Computed values

r²SCAN+rVV10 run on TlLaSe2 (#194) finished: principal EFG component Vzz at the Se site = 1.68 ×10²¹ V/m², quadrupole asymmetry parameter for selenium = 0.00
DFT (r2SCAN) run on Ba2Au4In2Al (#139) finished: Ba 5d projected DOS at the Fermi level (states/eV per Ba atom) = 0.52, Au 5d projected DOS at the Fermi level (states/eV per Au atom) = 0.049, In 5s projected DOS at the Fermi level (states/eV per In atom) = 0.059, In 5p projected DOS at the Fermi level (states/eV per In atom) = 0.67, Al 3p projected DOS at the Fermi level (states/eV per Al atom) = 0.29
DFT (r2SCAN) run on CaPu4O12 (#12) finished: electron DOS effective mass = 9.3 m_0, effective conduction band density of states (300 K) = 7.2e+20 cm⁻³, energy difference from the first conduction band to the next with the same spin = 0.11 eV, mh* = 6.6 m_0, density of states effective mass of holes = 7.5 m_0, effective density of states in the valence band at 300 K = 5.1e+20 cm⁻³
DFT (r2SCAN) run on Cu3VTe3Se (#160) finished: stiffness coefficient c11 = 68.5 GPa, stiffness coefficient c12 = 22.9 GPa, stiffness coefficient c13 = 19.7 GPa, stiffness coefficient c33 = 59.3 GPa, stiffness coefficient c44 = 20.7 GPa, stiffness coefficient c14 = 0.6 GPa
DFT (r2SCAN) run on Sc6Pt13In4 (Im-3m) finished: D(EF) = 0.53 per eV per atom
DFT (r2SCAN) run on VCoP (Pnma) finished: absolute value of eQV_zz/h at the cobalt nucleus = 9.73 MHz, highest-frequency Co NQR line = 2.05 MHz, principal EFG component Vzz at the P site = 0.24 ×10²¹ V/m², quadrupole asymmetry parameter for phosphorus = 0.48
DFT (r2SCAN) run on La2RhGe3 (Pmm2) finished: real relative permittivity (n² − k²) at 633 nm = 2.7, imaginary relative permittivity (2nk) at 633 nm = 20
DFT (r2SCAN) run on V4Cr2C3S3 (#15) finished: ρλ product along the least favorable axis = 297 ×10⁻¹⁶ Ω m²